First-principles data

According to PBEsol at r²SCAN's lattice, a C-for-Si substitution next to a vacancy on the O sublattice in quartz (SiO2) in P3221, trigonal (charge -2, C1 symmetry) (remark: the structure may be metastable in r2SCAN) has a mean C–O distance (defect C to 2 O neighbours) of 1.424 angstrom. According to PBEsol at r²SCAN's lattice, a C-for-O substitution next to a Zn-for-In substitution in bixbyite In2O3 in Ia-3, cubic (charge +3, C1 symmetry) has a mean C–O distance (defect C to 2 O neighbours) of 1.284 angstrom. According to PBEsol at r²SCAN's lattice, a C-for-O substitution next to a Sc-for-Hf substitution in monoclinic HfO2 (charge +3, at a 3-fold site of O, C1 symmetry) has a mean C–O distance (defect C to 2 O neighbours) of 1.342 angstrom. At the PBEsol at r²SCAN's lattice level, a C-for-O substitution next to a Mg-for-Zr substitution in m-ZrO2 (charge +2, at a 3-fold site of O, C1 symmetry) shows a mean C–O distance (defect C to 2 O neighbours) of 1.325 angstrom. According to r²SCAN, a C-for-O substitution next to a Ga-for-Al substitution in corundum (Al2O3) (charge +2, C1 symmetry) has a mean C–O distance (defect C to 2 O neighbours) of 1.536 angstrom and a net spin magnetic moment of 0 μB.